Computed values

Y2GeBr2 (R-3m)
functional: r2SCAN+D3(BJ)
remark: without LO-TO splitting
top optical phonon: 230 cm⁻¹

Sn3Au4GeAs4 (#1)
functional: DFT-PBEsol
bulk modulus: 60 GPa

V2TaHfGe2 (#99)
functional: LAK
volume: 16.3 Å³ per atom

stannite SnCoAg2S4, +1.6% (100) biaxial strain, out-of-plane dimension fixed
functional: DFT-r2SCAN
highest zone-centre vibration of the computed cell: 333.5 cm⁻¹
largest spin moment on one atom: 2.404 μB
energy relative to the unstrained cell: 4.614 meV/atom
mean in-plane stress, positive in tension: 1.985 GPa

Na6H4IBr (#12)
functional: optB88-vdW
hole mass (harmonic mean over directions): 0.698 m_e

magnesium cyanamide (MgCN2) (#166), +0.5% strain applied along the [0001] axis
functional: DFT-PBEsol
energy relative to the unstrained cell: 0.252 meV/atom
uniaxial stress, positive in tension: 1.717 GPa

AlInO3 (#148)
functional: DFT (LDA)
volume: 10.2 Å³ per atom

Heusler NbCo2Al (Fm-3m)
functional: DFT-PBEsol
energy of formation: -0.44 eV per atom